Simulation summary

At the PW6B95-D3(BJ)//ωB97X-D3(BJ) level, the gas-phase abstraction pathway from GeCl4 + SiCl3 to GeCl3 + SiCl4 shows a reaction enthalpy at 298 K of -77.3 kJ/mol.